GaAl3N2Sb2 (P3m1)
functional: HSE06 hybrid DFT
electronic density of states near the Fermi level (within about 0.2 eV): 0.174 states/eV per atom

MnMoN2 (P63/mmc)
functional: DFT (PBEsol)
remark: not the ground state
electronic density of states near the Fermi level (within about 0.2 eV): 0.699 states/eV per atom
electron spin polarization in an energy window around E_F: -6.76 %
largest atomic spin magnetic moment: 2.516 μB

Hf2GaBi3 (P-4m2), -4.5% biaxial strain in the (001) plane, other dimensions held
functional: r2SCAN meta-GGA
electronic density of states near the Fermi level (within about 0.2 eV): 0.347 states/eV per atom
strain energy E_s: 71.32 meV atom⁻¹
mean in-plane stress σ_∥ (positive = tensile): -11.88 GPa

PtTe (R-3m)
functional: r2SCAN+rVV10
electronic density of states near the Fermi level (within about 0.2 eV): 0.441 states/eV per atom
mean Fermi speed: 8.312 10⁵ m/s

Ba2Zn2SiIn (P-6m2)
functional: HSE06 hybrid DFT
electronic density of states near the Fermi level (within about 0.2 eV): 0.376 states/eV per atom

NbCu3 (P4/mmm)
functional: N12-SX
electronic density of states near the Fermi level (within about 0.2 eV): 0.367 states/eV per atom
mean Fermi speed: 7.718 10⁵ m/s

Mo2IrZn (P4/mmm), on the lattice of Fe2IrZn
functional: DFT (PBEsol)
electronic density of states near the Fermi level (within about 0.2 eV): 0.698 states/eV per atom
mean Fermi speed: 4.548 10⁵ m/s

Ir3Ru (Pm-3m)
functional: r2SCAN meta-GGA
electronic density of states near the Fermi level (within about 0.2 eV): 0.895 states/eV per atom
directionally averaged bare plasma frequency: 10.12 eV
direction-averaged ρλ: 3.998 10⁻¹⁶ Ω m²